| Compound | Case | Method | Atomic spin population (Voronoi partitioning) [electrons] |
|---|---|---|---|
| m-HfO2 | (Cu_i + Zr_Hf) complex, charge +2, spin 1/2, about C1 symmetry, nucleus: Cu with 4 O at 1.90 to 1.91 Å and 2 Hf at 2.55 Å, part of the defect and with the most spin | DD-PBE0 on HSE06 geometries | 0.624 |